Computed values

AgCs5O2Se in P4/mmm was studied in DFT-HSE06, where its calculated E_gap equals 2.36 eV.
Ta3VMoSe10 in R3m was studied in DFT-HSE06, where its calculated E_gap equals 0.00 eV.